Simulation summary

r²SCAN run on ZnHfN [P3m1] finished: V/N = 14.0 Å³ per atom
r²SCAN+rVV10 run on MgZnGe2As3P [P1] finished: net spin moment = 0.00 μB/atom
r²SCAN with spin-orbit coupling, self-consistent run on Fe4CoPd6Pt7 [Amm2] finished: magnetic anisotropy energy density K calculated self-consistently with r²SCAN = 1.09 MJ/m³, self-consistent r2SCAN magnetic anisotropy energy per magnetic atom = 0.351 meV
GW (G0W0 from HSE06) run on As7TeO20 [C2], start: HSE06 finished: computed electronic band gap = 2.23 eV
r²SCAN+DMFT at 600 K with a fixed double counting run on V2Rh5Ga2Al [R-3m], double counting: fixed, bands: r2scan, kelvin: 600 finished: proportion of states on the magnetic ions at the poorer edge of the DMFT band gap, defined as 0 if the gap is absent or set by a broad band = 0.00 %
r²SCAN+U run on V2SiO6 [P2_1/m] finished: crystal density = 3.83 g/cc, E_hull (compound itself excluded from the hull) = 95 meV per atom
GGA-PBEsol run on Ti2VGa (010) surface [Cmcm] finished: surface energy γ = 2.24 J/m²
r²SCAN run on Ti3BC [P2_1/m], no spin finished: crystal density = 4.51 g/cc, atomisation energy per atom = 6.34 eV/atom, total DOS at the Fermi energy = 0.537 per eV per atom
r²SCAN+U run on Mn2IrO6 [P321] finished: computed electronic band gap = 0.00 eV
r²SCAN+rVV10 run on zirconyl oxalate [C2/c] finished: V/N = 12.4 Å³ per atom
HSE06 run on BaV2O2F8 [P6], no spin finished: computed E_g^dir = 5.71 eV, crystal density = 2.50 g/cc
r²SCAN run on Ti3(CN2)4 [P63/mmc] finished: V/N = 11.1 Å³ per atom
r²SCAN run on Ti2FeIr [P4/mmm] finished: V/N = 14.1 Å³ per atom
r²SCAN run on Nb5CuB3 [P3m1] finished: V/N = 14.1 Å³ per atom
diffusion Monte Carlo on cohesion (with LDA's fixed nodes, against r²SCAN) run on Cs2SrTe2 [Ibam] finished: DMC correction to E_coh = 0.03 eV/atom
r²SCAN run on YAuO2 [R-3m] finished: crystal density = 8.00 g/cc, atomisation energy per atom = 5.75 eV/atom